Ag1 Cu1 In1 (space group Cc) / HSE06 hybrid DFT (remark: doubtful: the cell and its end members may not have kept one structure) / energy of mixing from Ag2In and Cu2In in the C2/c structure 18.80 meV/atom